Computed values

gas-phase dissociative electron attachment e⁻ + n-C3F7OCF=CF2 → CF3CF2CFOCFCF2 + F⁻, parent molecule: perfluoro(propyl vinyl ether); PBE0-D3(BJ)//ωB97X-D3(BJ) (remark: not checked against measurements); thermochemical threshold at 0 K: 1.75 eV
Gd substituting for Hf paired with an O vacancy at the 180° domain wall on (010) in polar orthorhombic (Pca2₁) HfO₂, sign change of the tetragonal order parameter at a locally Pbca wall, polar sheets in register, charge +1 defect at (x, y, z) = (0, 0, 0) and (0.25, -0.25, -0.25) of the nonpolar parent cell, 3-fold O site, one such defect every 53 Å² of wall; LDA on r2SCAN+rVV10 geometries (remark: not checked against measurements; the defect partly reverses its neighbours; the defect changes its form as the wall passes; a layer can be half reversed, so the wall's places are only nominal; the defect's form is only metastable; uncorrected for its images' field, which can attract the wall); defect binding energy at the domain wall, where positive values favour binding: -0.053 eV